Simulation summary

r2SCAN gives ordered GaSe0.5S0.5 (Pmn21) a crystallographic density Dx of 4.235 g/cc, a mean distance to the closest neighbouring atom of 2.355 angstrom, a unit cell dimension a of 3.748 angstrom, a cell parameter along the c axis of 9.207 angstrom and an avg. NN distance at the Ga site (4 neighbors) of 2.406 angstrom.
HSE06 predicts that K2PbF6 (P-3m1) has a crystallographic density Dx of 4.396 g/cc, a mean distance to the closest neighbouring atom of 2.226 angstrom, a unit cell dimension a of 6.091 angstrom, a cell parameter along the c axis of 4.695 angstrom and a mean nearest-neighbour (NN) distance of potassium for a coordination number of 12 of 3.003 angstrom.
PBEsol predicts that MnSbO2I (P21/m) (remark: not the ground state) has a crystallographic density Dx of 5.460 g/cc, a mean distance to the closest neighbouring atom of 2.199 angstrom, a unit cell dimension a of 6.937 angstrom, a b-axis length of 4.074 angstrom, a cell parameter along the c axis of 7.222 angstrom and a β (conventional cell) of 90.23 deg.
r2SCAN gives Mg5ZnS3Se3 (R3) a crystallographic density Dx of 3.016 g/cc, a mean distance to the closest neighbouring atom of 2.453 angstrom, a unit cell dimension a of 7.070 angstrom, a cell parameter along the c axis of 19.84 angstrom and an avg. NN distance at the Mg site (4 neighbors) of 2.513 angstrom.
r2SCAN gives Au4Zr (I4/m) a crystallographic density Dx of 16.18 g/cc, a mean distance to the closest neighbouring atom of 2.888 angstrom, a unit cell dimension a of 6.633 angstrom, a cell parameter along the c axis of 4.100 angstrom and an avg. NN distance at the Zr site (12 neighbors) of 2.932 angstrom.
r2SCAN+D3(BJ) gives PtAsO2F6 (Cmmm) a crystallographic density Dx of 5.338 g/cc, a unit cell dimension a of 5.855 angstrom, a b-axis length of 7.717 angstrom and a cell parameter along the c axis of 5.727 angstrom.
r2SCAN predicts that ScLuSe2 (R3m) has a crystallographic density Dx of 7.337 g/cc, a mean distance to the closest neighbouring atom of 2.728 angstrom, a unit cell dimension a of 3.805 angstrom, a cell parameter along the c axis of 20.47 angstrom and an avg. NN distance at the Lu site (6 neighbors) of 2.837 angstrom.
r2SCAN gives ordered In0.5Ga0.5Sb (P2/m) a crystallographic density Dx of 6.696 g/cc, a mean distance to the closest neighbouring atom of 2.894 angstrom, a unit cell dimension a of 5.120 angstrom, a b-axis length of 4.137 angstrom, a cell parameter along the c axis of 5.297 angstrom and a β (conventional cell) of 108.9 deg.
r2SCAN predicts that CoGeN2 (P63/mmc) has a crystallographic density Dx of 6.549 g/cc, a mean distance to the closest neighbouring atom of 1.890 angstrom, a unit cell dimension a of 2.864 angstrom, a cell parameter along the c axis of 11.39 angstrom and an avg. NN distance at the Ge site (2 neighbors) of 1.882 angstrom.
r2SCAN gives Cu4AgTa (F-43m) a crystallographic density Dx of 11.41 g/cc, a mean distance to the closest neighbouring atom of 2.546 angstrom, a unit cell dimension a of 6.812 angstrom and an avg. NN distance at the Ag site (16 neighbors) of 2.855 angstrom.
r2SCAN gives IrNaF6 (R-3) (+3% uniaxial strain along [1-100]) a crystallographic density Dx of 4.635 g/cc and a mean distance to the closest neighbouring atom of 1.935 angstrom.
r2SCAN+D3(BJ) predicts that TiSSe (Pmn21) has a crystallographic density Dx of 4.218 g/cc, a mean distance to the closest neighbouring atom of 2.450 angstrom, a unit cell dimension a of 3.464 angstrom, a b-axis length of 6.000 angstrom, a cell parameter along the c axis of 12.04 angstrom and an avg. NN distance at the Ti site (6 neighbors) of 2.481 angstrom.
HSE06 predicts that FeLa2NaO6 (R-3) has a crystallographic density Dx of 6.125 g/cc, a mean distance to the closest neighbouring atom of 1.987 angstrom, a unit cell dimension a of 5.684 angstrom, a cell parameter along the c axis of 13.15 angstrom and an avg. NN distance at the Na site (6 neighbors) of 2.220 angstrom.
PBEsol gives InSc2S (R3m) a crystallographic density Dx of 4.841 g/cc, a mean distance to the closest neighbouring atom of 2.647 angstrom, a unit cell dimension a of 3.507 angstrom, a cell parameter along the c axis of 22.88 angstrom and an avg. NN distance at the S site (6 neighbors) of 2.501 angstrom.
r2SCAN gives Mg2BiSbO6 (R-3) a crystallographic density Dx of 5.997 g/cc, a mean distance to the closest neighbouring atom of 2.042 angstrom, a unit cell dimension a of 5.281 angstrom, a cell parameter along the c axis of 16.35 angstrom and an avg. NN distance at the Mg site (3 neighbors) of 2.024 angstrom.
r2SCAN predicts that Fr2AsOCl5 (I4mm) has a crystallographic density Dx of 4.250 g/cc, a mean distance to the closest neighbouring atom of 2.490 angstrom, a unit cell dimension a of 7.188 angstrom, a cell parameter along the c axis of 10.80 angstrom and an average Cl nearest-neighbor distance of 2.370 angstrom.
rVV10 predicts that Pb6SSeTe4 (P3m1) has a crystallographic density Dx of 7.725 g/cc, a mean distance to the closest neighbouring atom of 3.192 angstrom, a unit cell dimension a of 4.554 angstrom, a cell parameter along the c axis of 22.32 angstrom and a mean first-shell distance ⟨R⟩ for the Pb site of 3.193 angstrom.
r2SCAN gives Ba4Te3S (Pm-3m) a crystallographic density Dx of 4.811 g/cc, a mean distance to the closest neighbouring atom of 3.465 angstrom, a unit cell dimension a of 6.930 angstrom and an avg. NN distance at the S site (6 neighbors) of 3.465 angstrom.
PBEsol predicts that Ce3Li2NaS6 (C2/m) has a crystallographic density Dx of 4.107 g/cc, a mean distance to the closest neighbouring atom of 2.776 angstrom, a unit cell dimension a of 6.982 angstrom, a b-axis length of 12.09 angstrom, a cell parameter along the c axis of 6.648 angstrom and a β (conventional cell) of 110.6 deg.
r2SCAN predicts that W2S3O3 (C2/m) has a crystallographic density Dx of 5.026 g/cc, a mean distance to the closest neighbouring atom of 2.005 angstrom, a unit cell dimension a of 8.241 angstrom, a b-axis length of 7.280 angstrom, a cell parameter along the c axis of 5.639 angstrom and a β (conventional cell) of 90.80 deg.
r2SCAN gives In3CdRh2 (Fmmm) a crystallographic density Dx of 8.723 g/cc, a mean distance to the closest neighbouring atom of 2.733 angstrom, a unit cell dimension a of 5.998 angstrom, a b-axis length of 9.076 angstrom, a cell parameter along the c axis of 9.270 angstrom and a mean nearest-neighbour (NN) distance of indium for a coordination number of 4 of 2.733 angstrom.
r2SCAN gives AlCa2LiO4 (I-42m) a crystallographic density Dx of 2.646 g/cc, a mean distance to the closest neighbouring atom of 1.951 angstrom, a unit cell dimension a of 5.116 angstrom, a cell parameter along the c axis of 8.541 angstrom and an avg. NN distance at the Ca site (4 neighbors) of 2.216 angstrom.
r2SCAN+rVV10 gives PtSn2Te6 (P-3m1) a crystallographic density Dx of 7.442 g/cc, a mean distance to the closest neighbouring atom of 2.871 angstrom, a unit cell dimension a of 4.114 angstrom, a cell parameter along the c axis of 18.24 angstrom and an avg. NN distance at the Te site (3 neighbors) of 2.875 angstrom.
r2SCAN predicts that ZnPdMgSr (R3m) has a crystallographic density Dx of 4.807 g/cc, a mean distance to the closest neighbouring atom of 2.765 angstrom, a unit cell dimension a of 4.569 angstrom, a cell parameter along the c axis of 16.27 angstrom and an avg. NN distance at the Pd site (10 neighbors) of 2.988 angstrom.
HSE06 gives IrNaTl2F6 (Fm-3m) a crystallographic density Dx of 7.627 g/cc, a mean distance to the closest neighbouring atom of 2.254 angstrom, a unit cell dimension a of 8.630 angstrom and an avg. NN distance at the Tl site (12 neighbors) of 3.054 angstrom.
r2SCAN predicts that Zn2SrSiAs (I4mm) has a crystallographic density Dx of 5.258 g/cc, a mean distance to the closest neighbouring atom of 2.663 angstrom, a unit cell dimension a of 4.219 angstrom, a cell parameter along the c axis of 11.40 angstrom and an avg. NN distance at the Zn site (4 neighbors) of 2.577 angstrom.
r2SCAN predicts that cubic rubidium magnesium trichloride (+1% biaxial strain in the (110) plane) has a crystallographic density Dx of 2.823 g/cc, a mean distance to the closest neighbouring atom of 2.713 angstrom, a shortest Rb–neighbor distance in the first coordination shell of 3.517 angstrom, a longest center-to-vertex distance in the Rb coordination polyhedron of 3.575 angstrom and a lattice strain perpendicular to the (110) planes of -0.629 %. When unstrained RbMgCl3 (6H, P63/mmc) is measured, the density is 2.77 g/cm³ (single crystal).
r2SCAN gives TaTiBa2O6 (P4/mmm) a crystallographic density Dx of 7.480 g/cc, a mean distance to the closest neighbouring atom of 2.184 angstrom, a unit cell dimension a of 5.731 angstrom, a cell parameter along the c axis of 4.052 angstrom and an avg. NN distance at the Ti site (6 neighbors) of 2.039 angstrom.
r2SCAN+rVV10 gives PbSbTe3 (P21/m) a crystallographic density Dx of 7.181 g/cc, a mean distance to the closest neighbouring atom of 3.009 angstrom, a unit cell dimension a of 7.382 angstrom, a b-axis length of 4.403 angstrom, a cell parameter along the c axis of 10.26 angstrom and a β (conventional cell) of 99.23 deg.
r2SCAN gives Mo2HfN2 (Immm) a crystallographic density Dx of 11.07 g/cc, a mean distance to the closest neighbouring atom of 2.184 angstrom, a unit cell dimension a of 3.022 angstrom, a b-axis length of 4.330 angstrom, a cell parameter along the c axis of 9.137 angstrom and an avg. NN distance at the Mo site (4 neighbors) of 2.181 angstrom.
PBEsol predicts that In2At3 (I41/amd) has a crystallographic density Dx of 7.428 g/cc, a mean distance to the closest neighbouring atom of 3.386 angstrom, a unit cell dimension a of 6.618 angstrom, a cell parameter along the c axis of 17.55 angstrom and an avg. NN distance at the In site (11 neighbors) of 3.761 angstrom.
HSE06 predicts that YLuV2O8 (I-4m2) has a crystallographic density Dx of 5.246 g/cc, a mean distance to the closest neighbouring atom of 1.793 angstrom, a unit cell dimension a of 7.080 angstrom, a cell parameter along the c axis of 6.236 angstrom and an avg. NN distance at the Y site (8 neighbors) of 2.360 angstrom.